Formula  System  Functional  Remark  ¹⁷O quadrupolar coupling constant C_Q [MHz]
amorphous InGaZnO4 of low density (5.53 g/cm³)  O atom (bonded to 1 In, 1 Ga and 1 Zn; to 2 In, 1 Ga and 1 Zn without the defect; 1.54 Å from the defect) at an O vacancy holding one H (charge +1; as H on metal; the missing O was bonded to 1 In and 2 Zn; nearest metals Zn at 1.5 Å, Zn at 1.6 Å, In at 2.5 Å, Ga at 2.9 Å and Zn at 3.4 Å)  LAK on r2SCAN geometries  such values missed their lab check; a learned potential made the glass  5.13